Computed values

transition state of the gas-phase ligand exchange NbH3Cp2 + Zn(C2H5)2 → NbH2(C2H5)Cp2 + ZnH(C2H5), on the singlet surface
functional: ωB97X-D3(BJ)
r_Nb–H (breaking bond): 1.80 angstrom
Nb–H Mayer BO (bond being broken): 0.65
r_Zn–C (breaking bond): 2.05 angstrom
Zn–C Mayer BO (bond being broken): 0.80
interatomic distance R(Nb-C) of the incipient bond: 3.09 angstrom
Mayer bond order of the forming Nb-C bond: 0.16